According to HISS, the (100) facet of VTiO4 (I4_1md) (film 9.7 angstroms in thickness) has a maximum site-projected spin moment of 1.584 Bohr magnetons. At the DFT-HSE06 level, the (100) facet of CrNb2TaN2 (P4/nmm) (film 7.6 angstroms in thickness) (remark: doubtful) shows a maximum site-projected spin moment of 3.598 Bohr magnetons. At the optPBE-vdW level, the (110) facet of ReRb2Br6 (Fm-3m) (film 11.1 angstroms in thickness) (remark: not the ground state) shows a maximum site-projected spin moment of 2.345 Bohr magnetons. According to HLE16, NpNa3O4 (Fmmm) has a maximum site-projected spin moment of 2.861 Bohr magnetons.